amorphous SiO₂ with an amorphous HfO₂ overlayer, O atom (bonded to 1 Si at 1.62 Å and 2 Hf at 2.06 to 2.34 Å; 4.0 Å from the defect's centre; 0.9 Å into the amorphous HfO2 from the interface) at an O vacancy with added H (charge +1; 1.2 Å into the amorphous HfO2 from the interface) in a stack; HSE06 ΔSCF (remark: atoms' shifts narrowly missed their lab check; one small model of the interface); O 1s chemical shift relative to the same atom in the absence of the defect 0.38 eV
nitrided SiO2 on Si(001), O atom (bonded to 2 Si at 1.59 to 1.71 Å with an angle of 144°; 3.0 Å from the defect's centre; 1.6 Å into the amorphous SiO2 from the interface) at a regular Si-Si bond with added N (charge -1; 1.0 Å into the Si from the interface) in a stack; r2SCAN ΔSCF on HSE06 geometries (remark: atoms' shifts narrowly missed their lab check; one small model of the interface); O 1s chemical shift relative to the same atom in the absence of the defect -1.61 eV
amorphous indium zinc oxide with an atomic In:Zn ratio of 1:5, O atom (neighbours Zn at 1.95 Å (which has 4 O), Zn at 1.96 Å (4 O), Zn at 2.17 Å (5 O), In at 2.18 Å (6 O); 3.18 Å from the defect) at an O vacancy holding one H (charge +1; as H on metal; the missing O was bonded to 4 Zn; nearest metals Zn at 1.9 Å, Zn at 2.0 Å, Zn at 2.1 Å, Zn at 3.1 Å and Zn at 3.1 Å); HSE06 ΔSCF on r2SCAN geometries (remark: not checked against measurements; a learned potential made the glass; without the cell's charged background, about 0.2 eV higher per unit of positive charge); EB(O 1s) − ⟨EB(O 1s, defect-free film)⟩ -0.64 eV